Simulation summary

HI* + O* → OH* + I* on an Si/Ti-terminated Ti5Si3(0001) slab by rev-vdW-DF2 (remark: the program warned about an electronic state; the barrier may be far too high, as the path may not begin at the reactant's lowest pose) => I-H distance in the transition state (breaking bond) 1.69 Å, H-O distance in the transition state (forming bond) 1.71 Å, magnitude of the transition state's imaginary frequency (rigid slab) 295 cm-1, zero-point correction to the forward barrier -0.01 eV